First-principles data

aqueous cleavage of the B-O bond of B(OH)2-OSi(OH)3 (a cluster model of borosilicate glass) by HF with HCl, 1 M pre-complexed etchant, +3 explicit H2O, associative route
functional: ωB97M-V/SMD//B3LYP-D4
remark: this method missed its lab check
Gibbs free energy of the reactant complex relative to the separated reactants at 25 °C: 23.8 kJ/mol
Gibbs free energy difference ΔG at 25 °C of transition state 1 (B-F formation accompanied by H transfer) with respect to the sum of the isolated reactants: 35.6 kJ/mol
ΔG of the first intermediate (adduct) vs. separated reactants at 25 °C: 24.2 kJ/mol
ΔG(IM2) relative to isolated reactants (adduct, T = 25 °C): 22.4 kJ/mol
Gibbs free energy of TS3 (B-O bond cleavage) relative to the separated reactants at 25 °C: 26.9 kJ/mol
ΔG(separated reactants → product complex) at 25 °C: 10.5 kJ/mol

the gas-phase reaction MoOF4 → MoF4 + O
functional: a collision-limit estimate on PBE0-D3(BJ) with Lindemann falloff
remark: not checked against measurements
log₁₀ kub (s⁻¹), upper bound at T = 300 °C and p(N2) = 100 Pa: -31.7

Mg in place of Ga paired with O in place of N at the 180° domain wall on (21-30) in wurtzite GaN, an IDB* with a kink every 2½ cells, whose step moves those kinks, charge 0, defect at (0.333, 0.667, 0) and (-0.333, 0.333, 0) of the non-polar parent's cell, one defect per 87 Å² of wall
functional: LDA on r2SCAN+rVV10 geometries
remark: not checked against measurements
energy of attraction between the defect and the domain wall (negative if they repel): 0.258 eV
abs(E_domain 1 − E_domain 2) of the defect: 0.000 eV

ZrO2:Si,Ti (6.25 and 6.25 cat%, respectively) in the monoclinic P21/c phase, fully relaxed Zr28Si2Ti2O64 supercell, one special quasi-random structure
functional: r2SCAN+rVV10
remark: the monoclinic phase is strongly distorted
unit-cell angle β: 97.7 °
cell volume divided by the number of cation sites: 34.45 Å³

H-covered Ge(111), reaction Ge2H6(g) + H* → GeH3* + GeH4(g) (exchange with a surface group; the molecule's Ge atom gives one of its own H atoms to the leaving group, and takes the surface's) at a surface Ge atom, 1.25 nm² cell
functional: RPBE//r2SCAN+rVV10
remark: not checked against measurements
adsorption energy before reaction (negative if bound): 0.18 eV
reaction energy after desorption of the gaseous product, relative to the separated reactants: -0.08 eV
reaction energy ΔE, separated reactants → adsorbed products (before desorption): 0.04 eV
product desorption energy: -0.12 eV

clean Si0.75Ge0.25(001) 2x1, reaction SiH2Cl2(g) → SiHCl2* + H* (dissociative adsorption) at the two atoms of one dimer (bare Si and bare Si), 2.41 nm² surface cell
functional: HSE06-D3(BJ)//r2SCAN+rVV10
remark: not checked against measurements; one random arrangement of the alloy
adsorption energy before reaction (negative if bound): -0.61 eV
ΔE_rxn from the separated reactants to the product: -2.46 eV

α-quartz SiO2, nearest-neighbor H_i–O_i pair, charge 0, spin 1/2, about C1 symmetry, nucleus: Si with 4 O at 1.60 to 1.61 Å, 2.9 Å from the atom with the most spin
functional: PBEsol on HSE06 geometries
net spin within the atom's Voronoi cell: -0.001 electrons

polar tetragonal (P4mm) KNbO3(001) slab between the (001) faces of two short-circuited gold electrodes, 17 cation planes thick, ending in KO, fcc Au strained to fit the film, abrupt single-domain model
functional: PBEsol on r2SCAN+rVV10 geometries
remark: not checked against measurements; a band edge is near the Fermi level in r2SCAN+rVV10, so carriers may spill into the film
electric field across the film thickness (negative when opposing the polarisation): -1.0 MV/cm

Si, nearest-neighbor V_Si–V_Si pair, total magnetization (μB): 0 for q = 0, 1 for q = -1
functional: HSE
remark: may be a broken-symmetry spin state; the spin is unsure
total mass-weighted distortion ΔQ (0/-1): 3.46 amu^½ Å
maximum ionic displacement between the 0 and -1 charge states: 0.26 Å

amorphous InGaZnO4 (cooled at 270 K/ps), Zn atom (bonded to 4 O; 4.00 Å from the defect) at an O vacancy holding two H (charge 0; as two H on metals; the missing O was bonded to 1 In, 1 Ga and 2 Zn; nearest metals Ga at 1.8 Å, Zn at 2.0 Å, In at 2.2 Å, Zn at 2.3 Å and In at 3.6 Å)
functional: LAK on r2SCAN geometries
remark: such values missed their lab check; a learned potential made the glass
⁶⁷Zn quadrupolar coupling constant C_Q: 21.0 MHz

one W atom on free-standing monolayer 1H-WS2 with O in place of one S of the upper face, at the transition state for passing through
functional: r2SCAN+rVV10
nearest-neighbour W-W distance: 2.46 Å
sheet distortion energy (E_dist): 8.15 eV

CH3CH2OH(a) → CH3CH2O(a) + H(a) on the Co(0001) facet
functional: rev-vdW-DF2
remark: this method missed its lab check
Ea from the adsorbed reactant: 0.73 eV
transition-state energy relative to the gas-phase reactant: 0.09 eV

the reaction AlHI* → AlI* + H* on Al/Rh-terminated RhAl(110)
functional: optB88-vdW//rev-vdW-DF2
remark: the same calculation in rev-vdW-DF2 missed its lab check; a bond is so stretched that an adsorbate may be little more than its pieces
Ea from the adsorbed reactant: 0.02 eV

clean W(110), reaction Hf(NMe2)4 → C8H23HfN4* + H* (by C-H scission; Hf(NMe2)4 = tetrakis(dimethylamido)hafnium) at a full inhibitor layer of hexamethyldisilazane (bound by SiMe3(NHSiMe3) → Si2C6H18N* + ½ H2; 2.0 per nm²), less one molecule per cell,, 1.48 nm² supercell
functional: optB88-vdW//r2SCAN+rVV10
remark: not checked against measurements; other bonds change too
transition-state energy relative to the separated reactants: -0.90 eV
ΔETS, inhibited minus uninhibited surface, each at its best site: 2.03 eV
ΔE, separated reactants → adsorbed products: -2.02 eV

an adlayer of NH on Al/Ni-terminated NiAl(110), 0.94 nm² cell
functional: rev-vdW-DF2
work function at a coverage of 1.1 per nm²: 4.58 eV
average net Bader charge on each adsorbate at 1.1 nm^-2: -1.36 e
work function at a coverage of 6.4 per nm²: 3.47 eV
average net Bader charge on each adsorbate at 6.4 nm^-2: -1.39 e
work function at a coverage of 8.5 per nm²: 3.23 eV
average net Bader charge on each adsorbate at 8.5 nm^-2: -1.40 e

a-HfO2 (6.7 OH/nm²), reaction AsH3 → AsH2* + H*, 1.19 nm² supercell
functional: r2SCAN+rVV10
remark: not checked against measurements; one patch of a glass that a learned potential made
ΔE, separated reactants → adsorbed products: 1.36 eV

clean Mo(110), reaction TaCl5 → TaCl4* + Cl* at a full inhibitor layer of (dimethylamino)trimethylsilane (bound by SiMe3(NMe2) → SiC5H14N* + ½ H2; 2.0 per nm²), at a gas pressure of 10 Pa, in a 1.54 nm² simulation cell
functional: transition-state theory on r2SCAN+rVV10
remark: not checked against measurements; from a constrained structure, not a true saddle; the inhibitors move aside, over an unknown barrier; the top may be a constrained point on the way into the layer; with estimated vibrations
log₁₀ of the net reaction rate per surface site (s⁻¹) at 250 °C, side reactions ignored: 4.1
log₁₀ of the net reaction rate per surface site (s⁻¹) at 400 °C, side reactions ignored: 4.0
log₁₀ of the net reaction rate per surface site (s⁻¹) at 550 °C, side reactions ignored: 3.9

reaction Mo(CH3NCH2)(N(CH3)2)3* → Mo(N(CH3)2)3* + CH3NCH2* on Si-terminated Mo3Si(110)
functional: rev-vdW-DF2
remark: this method missed its lab check
Ea from the adsorbed reactant: 0.27 eV

gaseous NiI(NH2), name: amidoiodonickel
functional: binary-encounter-Bethe (BEB) theory on Hartree-Fock orbitals with an ωB97M-V threshold
remark: not checked against measurements; Hartree-Fock's electronic state may differ from DFT's
electron-impact total ionization cross section (TICS) at 70 eV: 10.9 Å²
electron-impact total ionization cross section (TICS) at 100 eV: 10.3 Å²
electron-impact total ionization cross section (TICS) at 200 eV: 8.15 Å²
electron-impact total ionization cross section (TICS) at 500 eV: 4.91 Å²
electron-impact total ionization cross section (TICS) at 1000 eV: 3.04 Å²

intermediate of the gas-phase ligand exchange Ru(EtCp)(dmpd) + AlH3 → RuH(dmpd) + AlH2(EtCp), singlet, with both the old and the new bonds; dmpd: 2,4-dimethylpentadienyl
functional: ωB97M-V//ωB97X-D3(BJ)
remark: not checked against measurements
ΔH(298 K) relative to separated reactants: -50.3 kJ/mol

phosphorus–manganese neutral-atom pair in isolation, lowest state found, head-on (180° c.m. scattering), c.m. energies
functional: scalar-relativistic MP2
remark: not checked against measurements
classical turning point at 1 eV: 1.812 Å
classical turning point at 3 eV: 1.616 Å
classical turning point at 10 eV: 1.379 Å
classical turning point at 30 eV: 1.139 Å
classical turning point at 100 eV: 0.894 Å
classical turning point at 300 eV: 0.684 Å

a shorted capacitor of polar (Pca21) ZrO2 (001) between VO2-ended SrVO3(001) electrodes, 8 cation planes thick, cubic perovskite SrVO3 strained to fit the film, abrupt single-domain model, polarization counted from cubic fluorite
functional: r2SCAN+rVV10
remark: not checked against measurements; the electrode is strained by up to 6.3%; an electrode reconstructed; sensitive to spin
electric displacement D at the film center: 71.4 μC/cm2

tungsten substituted on the hafnium site at the 180° domain wall on (010) in ferroelectric Pca2_1 HfO2, Pbca-type wall (tetragonal X2⁻ mode changes sign, polar layers in register), net charge +2, defect at fractional position (0, 0, 0) of the nonpolar parent, wall area 53 Å² per defect, wall migration by the shift-across path (O crosses the cation plane)
functional: r2SCAN on r2SCAN+rVV10 geometries
remark: not checked against measurements
energy barrier for moving the defect-free domain wall over the same wall area: 0.856 eV

tetragonal Hf1 O4 Si1 (space group I41/amd, tetragonal), nearest-neighbor V_Hf–V_O pair, charge -2, atom: O with 1 Si at 1.58 Å and 1 Hf at 2.06 Å, 2.2 Å from the defect
functional: HSE06 ΔSCF on r2SCAN geometries
remark: such values missed their lab check
O 1s core-level shift (CLS) referenced to the ideal bulk crystal: -2.01 eV

Au(111) with 0.9 Cl per nm² on its terrace, etch step *Au + *Cl → AuCl(g) (the Au is an adatom, and takes Cl from the terrace), 1.16 nm² cell
functional: rev-vdW-DF2//r2SCAN+rVV10
remark: not checked against measurements; a higher saddle may lie on the way
activation energy: 0.03 eV
reverse barrier from the adsorbed products: 0.24 eV
Ea,overall (largest rise from any state to a later one, incl. desorption): 2.25 eV

clean C54-TiSi2(001), intact adsorbed MeSH, 0.64 nm⁻² coverage
functional: r2SCAN on r2SCAN+rVV10 geometries
remark: the thin slab distorts; the surface is metastable, as it has a lower form
Φ (with adsorbate): 3.38 eV

amorphous indium gallium zinc oxide with an atomic ratio of In:Ga:Zn = 2:2:1, O atom (bonded to 1 In, 1 Ga and 1 Zn at 1.87 to 2.15 Å), quenched structure 8, no defects
functional: LAK on r2SCAN geometries
remark: such values missed their lab check; a learned potential made the glass
C_Q (e²qQ/h) of ¹⁷O: 4.63 MHz

a-In-Zn-O (cation ratio In:Zn = 1:3), O atom (neighbours Zn at 1.98 Å (which has 4 O), In at 2.10 Å (5 O), In at 2.13 Å (5 O), In at 2.40 Å (6 O)), pristine, quenched model 1, 1 eV broadening, energies calibrated against the measured ZnO peak
functional: LAK with a full core hole on r2SCAN geometries
remark: not checked against measurements; a learned potential made the glass
oxygen K-shell absorption cross-section σ at the spectrum's only peak: 1.27 Mb

aqueous cleavage of the Si-O bond of Si(OSi(OH)3)2(OH)-OSi(OH)3 (a cluster model of SiO2) by water, associative pathway in pure water, 3 extra explicit H2O
functional: ωB97M-V/C-PCM//B3LYP-D4
remark: this method missed its lab check
Gibbs free energy of the reactant complex relative to the separated reactants at 25 °C: 4.6 kJ/mol
free energy of the adduct intermediate relative to the isolated reactants at 25 °C: 78.0 kJ/mol
free-energy change from the separated reactants to the second transition state (Si–O bond scission accompanied by hydrogen transfer) at 25 °C: 84.3 kJ/mol
ΔG(separated reactants → product complex) at 25 °C: 24.3 kJ/mol

180° domain wall on the (110) plane of Pca2_1 Hf0.75Zr0.25O2, with the tetragonal pattern kept and the polar layers shifted by half a cell, cations ordered with one Zr in each 12-atom cell
functional: HSE06 on r2SCAN+rVV10 geometries
remark: not checked against measurements
computed Eg (of a single domain, on the supercell's k-mesh): 5.83 eV
computed Eg (with the walls, on the supercell's k-mesh): 5.72 eV
valence band maximum referenced to the monodomain VBM: 0.10 eV
ΔEc relative to a single domain: -0.01 eV

a-In-Zn-O (cation ratio In:Zn = 2:1), O vacancy (charge +1; the missing O was bonded to 1 In and 3 Zn; nearest metals Zn at 1.9 Å, Zn at 2.4 Å, In at 2.4 Å, Zn at 2.5 Å and In at 3.3 Å)
functional: r²SCAN
remark: not checked against measurements; a learned potential made the glass; this form is never the stable one in HSE06
RMS field spread σB of the whole In, Ga and H EPR hyperfine pattern about its center of gravity: 397.7 mT
second-moment width √M2 of the full In, Ga and H ESR hyperfine envelope omitting the nucleus with the largest share of M2: 9.7 mT
participation ratio (PR) of the spin density as a fraction of a roughly 170-atom cell: 0.039

anatase-type TiO2 with Ti-site co-doping by 1 Ga and 1 P per 8 formula units, lowest-energy config. found, stress = 0, SG P1, ideal anatase axes, a ≤ b, single domain, const. strain, T = 0 K
functional: GGA-PBEsol
remark: the same calculation in r2SCAN+rVV10 missed its lab check; the cell is polar, so this may be a frozen ferroelectric's response
lowest principal static dielectric constant: 16.1
intermediate principal value of the static permittivity tensor: 36.0
static dielectric constant εs (largest principal component): 38.4